Computed values

Formula & Space group & System & Theory & Result \\
\hline
YTi$_2$Ir$_2$ & - & (100) slab, thickness ≈ 8 Å, indices referred to the ordered cell, Co substituted for the outermost Ir & r2SCAN meta-GGA & density of states within about 0.2 eV of the Fermi level 1.162 states/eV per atom \\
Zr$_3$Pt$_3$ZnAl$_2$ & - & (010) slab, approximately 12 Å in thickness, {10-10}-oriented with respect to the parent hexagonal axes & r2SCAN meta-GGA & density of states within about 0.2 eV of the Fermi level 0.635 states/eV per atom \\
BaLa$_5$Sb$_6$(010) slab & C2/m, no. 12 & film 13.9 angstroms in thickness & HSE06 hybrid DFT & density of states within about 0.2 eV of the Fermi level 0.295 states/eV per atom \\
La$_2$PtAs(110) slab & Cmcm, no. 63 & film 8.1 angstroms in thickness & r2SCAN meta-GGA & density of states within about 0.2 eV of the Fermi level 0.748 states/eV per atom \\
Mg$_2$Pd$_3$Sn$_3$(10$\bar{1}$1) slab & P6$_3$/mcm, no. 193 & film 10.9 angstroms in thickness & r2SCAN meta-GGA & density of states within about 0.2 eV of the Fermi level 0.376 states/eV per atom \\
TiIrGe(11$\bar{2}$0) slab & P$\bar{6}$m2, no. 187 & film 6.4 angstroms in thickness & HSE06 hybrid DFT & density of states within about 0.2 eV of the Fermi level 0.477 states/eV per atom \\
AuBi$_2$Sb & R$\bar{3}$m, no. 166 & - & r2SCAN+SOC & density of states within about 0.2 eV of the Fermi level 0.465 states/eV per atom; mean Fermi velocity 10.08 10⁵ m/s \\
Ba$_2$PtAuAl$_4$(010) slab & Amm2, no. 38 & film 10.7 angstroms in thickness & HSE06 hybrid DFT & density of states within about 0.2 eV of the Fermi level 0.448 states/eV per atom \\